DFT results

formula; symmetry; system; functional; result
Zr5As2Te4; C2/m; face: (1 0 0); r2SCAN; "surface energy γ of the (100) face with its energetically favored termination 0.14 J/m^2; work function of the most stable (100) termination 5.21 eV"
Sc2TiIr5B2 (scandium titanium iridium boride); P4/mbm, no. 127; face: (1 0 0); r2SCAN; "surface energy γ of the (100) face with its energetically favored termination 2.41 J/m^2; work function of the most stable (100) termination 4.46 eV"
V4SiC2; P63/mmc; face: (1 0 0); r2SCAN; "surface energy γ of the (100) face with its energetically favored termination 2.41 J/m^2; work function of the most stable (100) termination 4.26 eV"
CsCl-type LaAg; -; face: (1 0 0); r2SCAN; "surface energy γ of the (100) face with its energetically favored termination 0.87 J/m^2; work function of the most stable (100) termination 3.00 eV"
Sc4PS3; I4/mmm, no. 139; face: (1 0 0); r2SCAN; "surface energy γ of the (100) face with its energetically favored termination 0.71 J/m^2; work function of the most stable (100) termination 2.86 eV"
Hf4N (hafnium nitride); C2/m, no. 12; face: (1 0 0); r2SCAN; "surface energy γ of the (100) face with its energetically favored termination 2.02 J/m^2; work function of the most stable (100) termination 4.50 eV"
TaSe4 (tantalum selenide); P4/mcc, no. 124; face: (1 0 0); PBEsol; surface energy γ of the (100) face with its energetically favored termination 0.13 J/m^2
Zr4Ir2N (zirconium iridium nitride); Fd-3m, no. 227; face: (1 0 0); r2SCAN; surface energy γ of the (100) face with its energetically favored termination 2.00 J/m^2
NdRh3B2; P6/mmm; face: (1 0 0); r2SCAN+rVV10; "surface energy γ of the (100) face with its energetically favored termination 2.23 J/m^2; work function of the most stable (100) termination 4.14 eV"
TaMoC (tantalum molybdenum carbide); C2/m, no. 12; face: (1 0 0); r2SCAN; "surface energy γ of the (100) face with its energetically favored termination 2.82 J/m^2; work function of the most stable (100) termination 4.68 eV"
NbSe4; P4/mcc; face: (1 0 0); r2SCAN+rVV10; surface energy γ of the (100) face with its energetically favored termination 0.23 J/m^2
Ba-Pd-Cu compound BaPd3Cu2; P6/mmm, no. 191; face: (1 0 0); r2SCAN+rVV10; "surface energy γ of the (100) face with its energetically favored termination 1.07 J/m^2; work function of the most stable (100) termination 2.97 eV"
Ti2C (titanium carbide); Fd-3m, no. 227; face: (1 0 0); r2SCAN; "surface energy γ of the (100) face with its energetically favored termination 2.07 J/m^2; work function of the most stable (100) termination 3.82 eV"
Y-Zn-In compound Y4Zn3In; R-3m, no. 166; face: (1 0 0); r2SCAN; surface energy γ of the (100) face with its energetically favored termination 1.22 J/m^2
Ta2GeC; P6_3/mmc, no. 194; face: (1 0 0); r2SCAN; surface energy γ of the (100) face with its energetically favored termination 1.99 J/m^2